First-principles data

Crystal & Case & Method & Remark & C 1s binding energy shift relative to C bonded to 3 H and O in gas-phase methanol [eV] \\
\hline
α-cristobalite SiO2(101) with 4.9 single silanols per nm² & C atom (in a molecule with no bond to the surface; bonded to 3 H and O) of intact adsorbed MeOH, coverage 0.61 per nm² & HSE06 ΔSCF on r2SCAN+rVV10 geometries & not checked against measurements & 0.20 \\